Simulation summary

| compound | space group | system | method | remark | result |
|---|---|---|---|---|---|
| Ta2C | P-3m1, trigonal | vanadium at an interstitial site | PBEsol on r2SCAN geometries | not checked against measurements | V defect formation energy (reference: elemental bulk V) 5.43 eV |
| TiSi | Pnma, orthorhombic | rhodium incorporated on the silicon sublattice, chemical-potential range limited by precipitation of the pure elements or by vacancies forming spontaneously, without other compounds as competing phases | r2SCAN meta-GGA | not checked against measurements | Rh impurity formation energy in the Ti-rich limit, referenced to bulk Rh -0.67 eV; Rh impurity formation energy in the Si-rich limit, referenced to bulk Rh 0.94 eV |
| Os | P63/mmc, hexagonal | fluorine at an interstitial site, lowest-energy site, F coordinated by 4 Os, F from HF with H2 released | r2SCAN meta-GGA | not checked against measurements | heat of solution without zero-point correction 7.75 eV; heat of solution with zero-point correction 7.74 eV |
| RhSi | Pnma, orthorhombic | gallium incorporated on the rhodium sublattice | PBEsol on r2SCAN geometries | not checked against measurements | Ga impurity formation energy, referenced to bulk Ga and bulk Rh 2.38 eV |